Calculated properties

Within PBEsol, tetragonal VTiAs (P4/nmm) (remark: doubtful: the cell is unstable against strain in DFT) is found to have a C11 of 189.5 GPa, a C12 of 212.7 GPa, a C13 of 108.3 GPa, a C33 of 330.2 GPa and a C44 of 79.40 GPa.